Calculated properties

Ti2CO2 in P-3m1
functional: r²SCAN+rVV10
volume: 10.8 Å³ per atom

CuH2F4 in P21/c
functional: r²SCAN
volume: 9.7 Å³ per atom